DFT results

1. GaSiV4 (P4/mmm, no. 123): SevenNet-l3i5 (machine-learned potential) wavenumber of the lowest-lying optical phonon at the Brillouin zone centre (negative if imaginary) 102.4 cm⁻¹
2. AlN2Sc (P4/mmm, no. 123), +1.2% isotropic strain within the (001) plane: DD-r²SCANH theoretical E_gap 1.87 eV
3. Ag (Fm-3m), -1% uniaxial strain along [110]: r²SCAN resistivity ρ at 300 K 1.8 μΩ-cm; vs measured: unstrained Ag (fcc, Fm-3m): resistivity = 1.6 μΩ cm (293 K)
4. As4BeGe2Zn (I-4, no. 82): HISS mh* (harmonic average over directions) 0.185 m_e, isotropic shear modulus μ (Hill approximation) 55.72 GPa, polycrystalline Young's modulus (Hill) 135.4 GPa, highest zone-center phonon frequency of the computed cell 524.8 cm⁻¹, energy of mixing ΔE_mix (reference states: ZnGeAs2 and BeGeAs2, both in space group I-42d) 11.34 meV atom⁻¹, isotropic Poisson ratio (VRH) 0.215
5. NiPt2Zn (P4/mmm, no. 123): PBEsol E_f -0.31 eV/atom
6. HgS3Zn2 (R3m, no. 160): PBEsol mass density 5.608 g/cm3, average nearest-neighbour interatomic distance 2.350 Å, unit-cell parameter a 3.885 Å, c 29.05 Å, mean distance d_avg of the 4 nearest atoms from the Hg site 2.503 Å
7. AsB4PSb2 (R3m, no. 160), under uniaxial strain of +1% in the [11-20] direction: HSE06 average volume per atom 15.3 Å3/atom
8. PtSe6Sn2 (P-31m, no. 162), +1.5% biaxial strain parallel to (0001), zero out-of-plane strain: rev-vdW-DF2 theoretical Eg^dir 0.341 eV
9. Cd3Mg2Se2Te3 (Imm2, no. 44), under an applied pressure of 2 GPa: HSE06 theoretical E_gap 2.04 eV
10. CNNb2Ta2 (P3m1, no. 156), -1% isotropic strain within the (11-20) plane: HSE06 near-Fermi-level density of states (DOS, window half-width ≈ 0.2 eV) 0.304 states/eV per atom, strain energy 4.690 meV atom⁻¹, average in-plane normal stress (+ tensile, − compressive) -5.743 GPa
11. Hf3N6Na2Zr (Cm, no. 8): MACE-MPA-0 (machine-learned potential) average volume per atom 12.9 Å3/atom
12. AuLiCu2 (P4/mmm): HSE06 θD from elastic constants 264.1 K
13. S4SnTi (P2221, no. 17): LDA (remark: doubtful) mh* (harmonic average over directions) 2.393 m_e
14. CoMnO3 (R3, no. 146), keeping the CoNbO3 lattice: PBEsol net magnetic moment μ 0.60 μB per atom; vs measured: unstrained CoMnO3 (ilmenite, R-3): saturation moment per atom = 0.144 μB (extrapolated to 0 K and infinite field)
15. Ti3W2 (R-3m, no. 166): BEEF-vdW E_f 0.00 eV/atom
16. TaVPd2Al2 (P-4m2): PBEsol (remark: without LO-TO splitting) top zone-centre optical mode 324 cm⁻¹